* ordered W0.5Mo0.5O3 (Pmn2_1, orthorhombic), two-dimensional (2D) nanosheet, 1 ML: r2SCAN+rVV10 (remark: doubtful) ionization potential 9.16 eV
* (11-20) Cd3SeTe2 surface (P3m1, trigonal), film thickness 6.7 Å: PBE (remark: doubtful: it includes the strain energy of another functional's geometry) surface energy per unit area 0.20 J/m2
* (001) CoCu surface (P2/m, monoclinic), film thickness 12.1 Å: PBEsol average nearest-neighbor distance 2.406 Å, film thickness (nucleus to nucleus) 10.26 Å, minimum interatomic distance 2.363 Å
* (10-10) LaNaTe2 surface (R-3m, rhombohedral), film thickness 6.6 Å: vdW-DF-C09 electron affinity (EA) 2.89 eV
* lithium metaaluminate (P4_12_12, tetragonal), neutral O vacancy (V_O), 32 atoms/cell: HSE06@PBE calculated largest gap near E_F 4.610 eV, calculated electronic gap between occupied and empty levels 4.610 eV
* Cd6SSe2Te3 (P31m, trigonal): PBEsol Hill-averaged shear modulus G_H 14.19 GPa, Hill-averaged Young's modulus 38.64 GPa, maximum zone-centre phonon frequency ω_max of the modelled cell 260.5 cm^-1, formation energy referenced to the P3m1 phases of Cd2STe and Cd2SeTe -1.124 meV atom⁻¹, Poisson's ratio from the Hill-averaged bulk and shear moduli 0.361, longitudinal sound velocity v_l (polycrystalline) 3.394 km/s
* strontium sulphide, (001) thin film, roughly 9 Å in thickness, outermost Sr sites occupied by Pb: r2SCAN calculated VBM–CBM gap 1.41 eV
* BaSrZrSnO6 (Pmmm): r2SCAN (remark: doubtful: it includes the strain energy of another functional's geometry) enthalpy of formation -3.07 eV per atom
* (100) monoclinic tungsten diphosphide surface, film thickness 14.8 Å: PBE WF 4.58 eV
* SnO2 (P42/nmc), (100) surface, 10.8 Å film: LDA (remark: doubtful: it includes the strain energy of another functional's geometry) surface energy per unit area 1.28 J/m2
* (110) bcc gold surface, film thickness 4.7 Å: AM05 calculated VBM–CBM gap 0.00 eV; vs expt.: bulk Au (Fm-3m): band gap 0 eV (a metal, no gap)
* AuNb (Pm-3m, cubic): r2SCAN (remark: doubtful: it includes the strain energy of another functional's geometry) mixing enthalpy (reference states: Nb and Au, both in space group Im-3m) 118.0 meV atom⁻¹